Simulation summary

Calculations on O8 Si1 Sn2 Ti1 (P3m1) with SevenNet-l3i5 (machine-learned potential) (remark: doubtful: the cell and its end members may not have kept one structure) yield an energy relative to the composition-weighted average of TiSi3O8 and TiSn3O8 in their P3m1 forms of 9.489 meV/atom.

Calculations on O8 Si2 Sn1 Ti1 (P3m1) with rigid-ion Morse (force field) (remark: doubtful: the cell and its end members may not have kept one structure) yield an energy relative to the composition-weighted average of TiSi3O8 and TiSn3O8 in their P3m1 forms of 2.716 meV/atom.